r2SCAN+rVV10 predicts that Cs2NaAmI6 in Fm-3m has a hull distance of 21 meV/atom, a cohesive energy of 2.96 eV/atom, a calculated density of 4.71 g/cm^3 and a SOC-corrected formation energy of -1.558 eV/atom.

DFT-r2SCAN gives RbBS2O8 in P4/ncc a hull distance of 0.0 meV/atom, a cohesive energy of 4.77 eV/atom and a calculated density of 2.96 g/cm^3.

r2SCAN+rVV10 gives HgH2F5 in P1 a hull distance of 81 meV/atom, a cohesive energy of 2.65 eV/atom, a calculated density of 5.29 g/cm^3 and a SOC-corrected formation energy of -1.421 eV/atom.

r2SCAN+rVV10 predicts that Rb2InAcCl6 in P21/c has a hull distance of 105 meV/atom, a cohesive energy of 3.84 eV/atom, a calculated density of 3.47 g/cm^3 and a SOC-corrected formation energy of -2.237 eV/atom.